With GGA-PBE, we obtain for NaLiTe in Pnma a calculated VBM–CBM gap of 2.3 eV. Calculations on SrCa$_2$MoO$_6$ in P$\bar{1}$, no. 2 with r²SCAN yield a calculated density of 4.12 g/cm³, a signed distance to the hull of all other phases (positive above) of 55 meV per atom and a cohesive energy of 5.76 eV/atom.